First-principles data

1. SnSr3Te4 (Pm-3m, no. 221): PET-OMAD-S (machine-learned potential) formation energy -1.37 eV/atom
2. TiAlCN (R3m, no. 160): r2SCAN meta-GGA formation energy -1.00 eV/atom
3. Al3As2Sb (I-4m2): GGA-PBEsol formation energy -0.30 eV/atom
4. Ga3P2As (I-4m2, no. 119): r2SCAN meta-GGA formation energy -0.49 eV/atom
5. Mg2LiP2 (I4/mmm, no. 139): MACE-MPA-0 (machine-learned potential) formation energy -0.42 eV/atom
6. MoTa (Pm-3m, no. 221): optB88-vdW formation energy -0.20 eV/atom
7. Mo6SiGe (Pm-3): PET-OMAD-S (machine-learned potential) formation energy -0.29 eV/atom
8. AlBPSb (P3m1, no. 156): DFT-LDA formation energy -0.09 eV/atom
9. marcasite iron(II) disulfide: rSCAN (remark: doubtful: it includes the strain energy of another functional's geometry) formation energy -0.52 eV/atom [lab value: formation enthalpy -0.5852 eV/atom (marcasite, 298 K)]
10. TiTaC2 (P4/mmm, no. 123): PET-MAD-S 1.6 (machine-learned potential) formation energy -0.95 eV/atom
11. ZnCdSnTe3 (P3m1, no. 156): GGA-PBEsol formation energy -0.20 eV/atom
12. half-Heusler NiHfSi: GGA-PBEsol formation energy -0.86 eV/atom